Calculated properties

reactant complex of the gas-phase abstraction Ru(CH3)Cp(CO)2 + CH3 → Ru(CH2)Cp(CO)2 + CH4, doublet; ωB97M-V//ωB97X-D3(BJ) (remark: not checked against measurements); relative enthalpy at 298 K (vs. separated reactants) -1.1 kJ/mol